{"compound": "amorphous multicomponent oxide with In, Ga and Zn cations in a mole ratio of 1:2:1", "system": "Ga atom (bonded to 4 O; 3.02 Å from the defect) at interstitial H (charge -1; as H on metal; nearest metals Ga at 1.7 Å, Zn at 1.7 Å, Ga at 2.5 Å, Zn at 2.7 Å and Ga at 3.0 Å)", "method": "HSE06 on r2SCAN geometries", "remark": "such values missed their lab check; a learned potential made the glass; usually not the lowest form at this charge; includes a lasting rearrangement of the glass", "quadrupole coupling C_Q of ⁷¹Ga [MHz]": -23.0}
{"compound": "amorphous multicomponent oxide with In, Ga and Zn cations in a mole ratio of 1:3:6", "system": "Ga atom (with a share of the trapped electrons; neighbours O at 1.82, 1.85 and 1.91 Å; nearest metal Zn at 2.59 Å; 1.65 Å from the defect) at an O vacancy (charge 0; the missing O was bonded to 2 Ga and 2 Zn; nearest metals Ga at 1.4 Å, Ga at 1.6 Å, Zn at 2.1 Å, Zn at 2.5 Å and Zn at 3.3 Å)", "method": "HSE06 on r2SCAN geometries", "remark": "such values missed their lab check; a learned potential made the glass", "quadrupole coupling C_Q of ⁷¹Ga [MHz]": 16.2, "field-gradient asymmetry η": 0.14}
{"compound": "amorphous InGaZnO₄ cooled from the melt at 270 K/ps", "system": "Ga atom (bonded to 4 O at 1.82 to 1.86 Å), undefected host, quenched structure no. 5", "method": "HSE06 on r2SCAN geometries", "remark": "such values missed their lab check; a learned potential made the glass", "quadrupole coupling C_Q of ⁷¹Ga [MHz]": 15.9}
{"compound": "amorphous multicomponent oxide with In, Ga and Zn cations in a mole ratio of 2:3:1", "system": "Ga atom (bonded to 5 O at 1.84 to 2.10 Å), undefected host, quenched structure no. 2", "method": "HSE06 on r2SCAN geometries", "remark": "such values missed their lab check; a learned potential made the glass", "quadrupole coupling C_Q of ⁷¹Ga [MHz]": -23.7}
{"compound": "amorphous Ga-Zn oxide (Ga:Zn = 1:1)", "system": "Ga atom (bonded to 4 O; 3.24 Å from the defect) at an O vacancy (charge +2; the missing O was bonded to 1 Ga and 3 Zn; nearest metals Zn at 2.0 Å, Zn at 2.3 Å, Zn at 2.5 Å, Ga at 3.2 Å and Ga at 3.2 Å)", "method": "LAK on r2SCAN geometries", "remark": "such values missed their lab check; a learned potential made the glass; includes a lasting rearrangement of the glass", "quadrupole coupling C_Q of ⁷¹Ga [MHz]": 17.7}
{"compound": "amorphous In-Ga-Zn oxide (In:Ga:Zn = 4:2:3)", "system": "Ga atom (bonded to 4 O; 3.70 Å from the defect) at an O vacancy (charge +2; the missing O was bonded to 1 Ga and 2 Zn; nearest metals Zn at 2.0 Å, Ga at 2.1 Å, Zn at 2.3 Å, In at 3.5 Å and Ga at 3.6 Å)", "method": "HSE06 on r2SCAN geometries", "remark": "such values missed their lab check; a learned potential made the glass", "quadrupole coupling C_Q of ⁷¹Ga [MHz]": -16.7}
{"compound": "amorphous multicomponent oxide with In, Ga and Zn cations in a mole ratio of 1:1:2", "system": "Ga atom (bonded to 4 O at 1.82 to 1.88 Å), undefected host, quenched structure no. 2", "method": "r2SCAN meta-GGA", "remark": "such values missed their lab check; a learned potential made the glass", "quadrupole coupling C_Q of ⁷¹Ga [MHz]": 15.6, "field-gradient asymmetry η": 0.41}
{"compound": "non-crystalline In-Ga oxide of metal composition In:Ga = 2:1", "system": "Ga atom (bonded to 5 O; 2.50 Å from the defect) at interstitial H (charge -1; as a hydroxyl; nearest metals In at 2.5 Å, Ga at 2.5 Å, In at 2.6 Å, In at 2.6 Å and In at 2.9 Å)", "method": "LAK on r2SCAN geometries", "remark": "such values missed their lab check; a learned potential made the glass; it may ionize in a larger cell; metals trap two of the electrons, and in HSE06 such forms are almost never as stable as charge +1; includes a lasting rearrangement of the glass", "quadrupole coupling C_Q of ⁷¹Ga [MHz]": 20.3}
{"compound": "amorphous In-Ga-Zn oxide (In:Ga:Zn = 10:1:1)", "system": "Ga atom (bonded to 4 O; 2.35 Å from the defect) at interstitial H (charge +1; as a hydroxyl; nearest metals Ga at 2.4 Å, In at 2.6 Å, In at 2.9 Å, In at 3.1 Å and In at 3.3 Å)", "method": "r2SCAN meta-GGA", "remark": "such values missed their lab check; a learned potential made the glass; includes a lasting rearrangement of the glass", "quadrupole coupling C_Q of ⁷¹Ga [MHz]": 18.5, "field-gradient asymmetry η": 0.59}
{"compound": "non-crystalline Ga-Zn oxide of metal composition Ga:Zn = 2:1", "system": "Ga atom (bonded to 4 O; to 5 O without the defect; 3.13 Å from the defect) at an O vacancy (charge +2; the missing O was bonded to 2 Ga and 1 Zn; nearest metals Zn at 2.6 Å, Ga at 2.9 Å, Ga at 3.0 Å, Ga at 3.1 Å and Ga at 3.2 Å)", "method": "LAK on r2SCAN geometries", "remark": "such values missed their lab check; a learned potential made the glass", "quadrupole coupling C_Q of ⁷¹Ga [MHz]": -21.5}
{"compound": "amorphous multicomponent oxide with In, Ga and Zn cations in a mole ratio of 3:1:1", "system": "Ga atom (bonded to 5 O at 1.82 to 2.12 Å), undefected host, quenched structure no. 1", "method": "LAK on r2SCAN geometries", "remark": "such values missed their lab check; a learned potential made the glass", "quadrupole coupling C_Q of ⁷¹Ga [MHz]": 21.9}
{"compound": "amorphous In-Ga-Zn oxide (In:Ga:Zn = 2:2:1)", "system": "Ga atom (bonded to 4 O; 2.90 Å from the defect) at interstitial H (charge -1; as a hydroxyl; nearest metals Zn at 2.4 Å, In at 2.7 Å, In at 2.8 Å, Ga at 2.9 Å and In at 3.1 Å)", "method": "r2SCAN meta-GGA", "remark": "such values missed their lab check; a learned potential made the glass; metals trap two of the electrons, and in HSE06 such forms are almost never as stable as charge +1", "quadrupole coupling C_Q of ⁷¹Ga [MHz]": 25.1, "field-gradient asymmetry η": 0.69}
{"compound": "amorphous Ga2O3", "system": "Ga atom (bonded to 5 O; 2.99 Å from the defect) at interstitial H (charge -1; as H on metal; nearest metals Ga at 1.6 Å, Ga at 1.9 Å, Ga at 2.8 Å, Ga at 2.9 Å and Ga at 2.9 Å)", "method": "r2SCAN meta-GGA", "remark": "such values missed their lab check; a learned potential made the glass; usually not the lowest form at this charge; the sign means little, as η is near 1", "quadrupole coupling C_Q of ⁷¹Ga [MHz]": -19.2, "field-gradient asymmetry η": 0.90}
{"compound": "amorphous multicomponent oxide with In, Ga and Zn cations in a mole ratio of 1:4:1", "system": "Ga atom (bonded to 4 O; 3.92 Å from the defect) at an O vacancy holding two H (charge +2; as one H on metal and a hydroxyl; the missing O was bonded to 1 In and 2 Ga; nearest metals Ga at 1.6 Å, Ga at 2.0 Å, In at 2.6 Å, Ga at 3.2 Å and Ga at 3.3 Å)", "method": "r2SCAN meta-GGA", "remark": "such values missed their lab check; a learned potential made the glass", "quadrupole coupling C_Q of ⁷¹Ga [MHz]": 11.3, "field-gradient asymmetry η": 0.53}
{"compound": "amorphous multicomponent oxide with In, Ga and Zn cations in a mole ratio of 1:1:4", "system": "Ga atom (bonded to 4 O; 2.84 Å from the defect) at an O vacancy (charge +2; the missing O was bonded to 1 In, 1 Ga and 1 Zn; nearest metals In at 2.2 Å, Zn at 2.3 Å, Ga at 2.8 Å, Zn at 3.1 Å and Zn at 3.4 Å)", "method": "HSE06 on r2SCAN geometries", "remark": "such values missed their lab check; a learned potential made the glass", "quadrupole coupling C_Q of ⁷¹Ga [MHz]": 25.6}
{"compound": "amorphous In-Ga-Zn oxide (In:Ga:Zn = 3:1:2)", "system": "Ga atom (bonded to 5 O; to 4 O without the defect; 3.71 Å from the defect) at interstitial H (charge -1; as H on metal; nearest metals In at 1.7 Å, Ga at 1.9 Å, Zn at 2.9 Å, Ga at 3.0 Å and Ga at 3.2 Å)", "method": "LAK on r2SCAN geometries", "remark": "such values missed their lab check; a learned potential made the glass; usually not the lowest form at this charge", "quadrupole coupling C_Q of ⁷¹Ga [MHz]": -16.7}
{"compound": "non-crystalline In-Ga oxide of metal composition In:Ga = 1:5", "system": "Ga atom (bonded to 4 O at 1.84 to 1.89 Å), undefected host, quenched structure no. 2", "method": "r2SCAN with semicore states", "remark": "such values missed their lab check; a learned potential made the glass", "quadrupole coupling C_Q of ⁷¹Ga [MHz]": -15.8}
{"compound": "amorphous multicomponent oxide with In, Ga and Zn cations in a mole ratio of 1:3:2", "system": "Ga atom (bonded to 4 O; 3.80 Å from the defect) at an O vacancy holding one H (charge +1; as H on metal; the missing O was bonded to 1 In and 2 Ga; nearest metals Ga at 1.9 Å, Ga at 1.9 Å, In at 2.7 Å, Zn at 3.4 Å and In at 3.5 Å)", "method": "HSE06 on r2SCAN geometries", "remark": "such values missed their lab check; a learned potential made the glass", "quadrupole coupling C_Q of ⁷¹Ga [MHz]": -14.7}
{"compound": "amorphous multicomponent oxide with In, Ga and Zn cations in a mole ratio of 2:1:1", "system": "Ga atom (bonded to 4 O at 1.87 Å), undefected host, quenched structure no. 7", "method": "r2SCAN with semicore states", "remark": "such values missed their lab check; a learned potential made the glass", "quadrupole coupling C_Q of ⁷¹Ga [MHz]": 16.1}
{"compound": "non-crystalline Ga-Zn oxide of metal composition Ga:Zn = 5:1", "system": "Ga atom (bonded to 4 O; 2.31 Å from the defect) at an O vacancy (charge +2; the missing O was bonded to 3 Ga; nearest metals Ga at 2.3 Å, Ga at 2.3 Å, Ga at 2.6 Å, Ga at 2.8 Å and Ga at 3.5 Å)", "method": "HSE06 on r2SCAN geometries", "remark": "such values missed their lab check; a learned potential made the glass", "quadrupole coupling C_Q of ⁷¹Ga [MHz]": -31.9}
{"compound": "amorphous multicomponent oxide with In, Ga and Zn cations in a mole ratio of 5:1:3", "system": "Ga atom (bonded to 4 O at 1.82 to 1.89 Å), undefected host, quenched structure no. 4", "method": "r2SCAN with semicore states", "remark": "such values missed their lab check; a learned potential made the glass", "quadrupole coupling C_Q of ⁷¹Ga [MHz]": -17.4}
{"compound": "amorphous In-Ga oxide (In:Ga = 1:1)", "system": "Ga atom (bonded to 4 O at 1.82 to 1.96 Å), defect-free, quenched sample 3", "method": "r2SCAN with semicore states", "remark": "such values missed their lab check; a learned potential made the glass; the sign means little, as η is near 1", "quadrupole coupling C_Q of ⁷¹Ga [MHz]": 24.8}
{"compound": "non-crystalline Ga-Zn oxide of metal composition Ga:Zn = 1:2", "system": "Ga atom (bonded to 5 O; 3.46 Å from the defect) at interstitial H (charge -1; as a hydroxyl; nearest metals Ga at 2.3 Å, Zn at 2.4 Å, Ga at 2.7 Å, Ga at 2.8 Å and Zn at 2.9 Å)", "method": "LAK on r2SCAN geometries", "remark": "such values missed their lab check; a learned potential made the glass; metals trap two of the electrons, and in HSE06 such forms are almost never as stable as charge +1", "quadrupole coupling C_Q of ⁷¹Ga [MHz]": -9.8}
{"compound": "amorphous multicomponent oxide with In, Ga and Zn cations in a mole ratio of 3:2:1", "system": "Ga atom (bonded to 4 O at 1.83 to 1.88 Å), undefected host, quenched structure no. 1", "method": "LAK on r2SCAN geometries", "remark": "such values missed their lab check; a learned potential made the glass", "quadrupole coupling C_Q of ⁷¹Ga [MHz]": 17.7}